DFT results

compound	space group	case	functional	remark	result
rutile titanium dioxide	-	Ag hopping between interstitial positions, singly positive	r²SCAN	this method missed its lab check	ΔE_m ([0 0 1] direction) 0.48 eV
rhombohedral yttrium oxyfluoride	-	Y vacancy migration, triply negative	RPA+ on HSE06's orbitals	not checked against measurements	migration energy for a next-nearest-neighbour jump of 3.80 Å 3.47 eV
rhombohedral lanthanum aluminate	R-3c	As hopping between interstitial positions, singly negative	HSE	r2SCAN's barrier changed by -0.35 eV from the smaller supercell to the larger, so it may not be converged in the cell's size	3D migration barrier 0.92 eV
ZnS	F-43m	As migration by the interstitial mechanism, zinc-blende, charge -1	r²SCAN	-	3D migration barrier 0.59 eV
BAs	-	Ta migration by the interstitial mechanism, zinc-blende, charge 0, unpaired electrons: 1	RPA+ on r²SCAN's orbitals	this method missed its lab check	3D migration barrier 3.15 eV
corundum alumina	-	Co hopping between interstitial positions, singly positive, unpaired electrons: 2	RPA+ on r²SCAN's orbitals	this method missed its lab check	E_mig (within the (0 0 1) plane) 3.11 eV
diamond-cubic carbon	-	vanadium hopping between interstitial positions, singly positive	r²SCAN	-	3D migration barrier 3.09 eV
HfSiO4	-	Na migration by the interstitial mechanism, zircon-type, charge +1	CCSD(T) embedded in RPA+	this method missed its lab check	ΔE_m ([0 0 1] direction) 0.17 eV
ordered zinc-blende Si0.5Ge0.5	-	Cr hopping between interstitial positions, singly positive, unpaired electrons: 5	RPA+ on HSE06's orbitals	-	3D migration barrier 0.61 eV
zinc-blende ZnTe	-	Fe hopping between interstitial positions, net charge 0, unpaired electrons: 2	RPA+ on r²SCAN's orbitals	The search reached its limit of time before it had tried every likely hop, so a lower path is likelier than usual; By HSE06's final energies the form with 4 unpaired electrons is 0.06 eV lower, but its own barrier failed a test; this method missed its lab check	3D migration barrier 0.51 eV
4H-silicon carbide	-	Vac(C)-mediated O(C) diffusion, net charge 0	r²SCAN	this method missed its lab check	E_mig (within the (0 0 1) plane) 3.25 eV
ordered zinc-blende In0.5Ga0.5As	-	He hopping between interstitial positions, net charge 0	RPA+ on HSE06's orbitals	The program warned of gap_may_close	E_mig (within the (0 0 1) plane) 0.49 eV
zinc-blende gallium phosphide	-	Vac(P)-mediated S(P) diffusion, doubly negative	RPA+ on r²SCAN's orbitals	r2SCAN's own value at that k-point differs by 0.33 eV from that with the cell's usual sampling, so the defect's levels disperse or its state differs; this method missed its lab check	3D migration barrier 2.95 eV
diamond-cubic silicon	-	Vac(Si)-mediated Sn(Si) diffusion, net charge 0	RPA+ on r²SCAN's orbitals	In r2SCAN, at the lowest form, the triplet lies only +0.04 eV from the closed shell before it relaxes, and it has a path only in the smaller cell; this method missed its lab check	3D migration barrier 1.55 eV
fluorite-type strontium fluoride	-	Sr vacancy migration, doubly negative	HSE	not checked against measurements	1NN hop barrier (d = 4.09 Å) 2.17 eV
GeO2	P3121	Sb migration by the interstitial mechanism, α-quartz, charge +3	HSE	-	barrier to migration in the [0 0 1] direction 0.92 eV
β-silicon nitride	-	Ag hopping between interstitial positions, net charge 0, unpaired electrons: 1	RPA+ on r²SCAN's orbitals	The program warned of lost_moment; this method missed its lab check	ΔE_m ([0 0 1] direction) 0.05 eV
Sr3W2O9	C2/c	Sr migration by the vacancy mechanism, charge: 2, path: the easiest	r²SCAN on a learned potential's paths	-	E_m 1.04 eV
lanthanum palladium arsenide LaPdAs	P63/mmc	La vacancy migration, path: the easiest	r²SCAN on a learned potential's paths	-	E_m 2.36 eV
wurtzite aluminum nitride	-	Ge hopping between interstitial positions, net charge 0	CCSD(T) embedded in RPA+	r2SCAN's value in the smaller cell, where this and the later corrections are taken, differs from the larger cell's by 0.27 eV; this method missed its lab check	E_mig (within the (0 0 1) plane) 1.08 eV
D022 titanium trialuminide	-	Al vacancy migration, path: the easiest	r²SCAN on a learned potential's paths	-	E_m 0.91 eV
polar orthorhombic hafnium oxide	Pca21	Al hopping between interstitial positions, triply positive	HSE	1 of the search's elastic bands or relaxations gave no result, which could hide a lower path	barrier to migration in the [0 0 1] direction 2.26 eV
strontium copper oxide Sr2Cu3O5	Cmmm	Sr vacancy migration, ion charge: 2, path: the easiest	HSE06 on a learned potential's paths	-	E_m 2.66 eV
bulk 2H-molybdenum disulfide	-	Al hopping between interstitial positions, singly positive	r²SCAN	this method missed its lab check	E_mig (within the (0 0 1) plane) 1.39 eV
zinc-blende boron nitride	-	Pd hopping between interstitial positions, net charge 0	RPA+ on r²SCAN's orbitals	this method missed its lab check	3D migration barrier 2.23 eV
bulk 2H-tungsten diselenide	P63/mmc	Br hopping between interstitial positions, singly positive	HSE	-	E_mig within the (0 0 1) plane 0.25 eV
GaN	P63mc	Mn migration by the interstitial mechanism, wurtzite, charge +2, unpaired electrons: 5	r²SCAN	-	E_mig within the (0 0 1) plane 1.43 eV; three-dimensional diffusion barrier (upper limit) 1.47 eV
In2O3	Ia-3	B migration by the vacancy mechanism, bixbyite, on In's site, paired with a vacancy of In, charge -3	r²SCAN	-	3D migration barrier 2.27 eV; highest solute-jump saddle-point energy E_sp 2.06 eV
Sc6SbS4	Cmcm	S vacancy migration, path: the easiest	r²SCAN on a learned potential's paths	-	E_m 2.43 eV
tetragonal strontium titanate	-	Ca hopping between interstitial positions, doubly positive	RPA+ on r²SCAN's orbitals	this method missed its lab check	3D migration barrier 1.51 eV
scheelite SrWO4	I41/a	Sr migration by the vacancy mechanism, charge: 2, path: the easiest	r²SCAN on a learned potential's paths	-	E_m 1.82 eV
Ni3Sn4 intermetallic	C2/m	Ni vacancy migration, path: the easiest	r²SCAN on a learned potential's paths	-	E_m 1.21 eV